According to HSE06, an O vacancy near the interface of SiO2 on the polar faces of 4H-SiC (2.6 Å into the amorphous SiO2 from interface 1, the Si face, (0001), of 4H-SiC against SiO2, at a site bonded to 2 Si) (remark: one site in one model; a metastable level; the carrier is trapped on other atoms nearby; this method missed its lab check) has an ε(+1/0) − E_VBM, 4H-SiC of 0.14 eV, a (+1/0) level below E_C of 4H-SiC of 3.00 eV, an ε(+1/0) − E_VBM, a-SiO₂ of 2.42 eV and an E_CBM(a-SiO₂) − ε(+1/0) of 5.05 eV.